DFT results

Calculations on an In atom (bonded to 6 O; 3.69 Å from the defect) at interstitial H (charge -1; as H on metal; nearest metals Zn at 1.7 Å, Zn at 1.9 Å, In at 2.2 Å, Ga at 2.7 Å and Ga at 3.1 Å) in amorphous InGaZnO4 generated with a cooling rate of 3 K/ps with HSE06 on r²SCAN geometries (remark: such values missed their lab check, which had only other elements; a learned potential made the glass; usually not the lowest form at this charge; includes a lasting rearrangement of the glass) yield a quadrupole coupling constant C_Q of ¹¹⁵In of -156 MHz.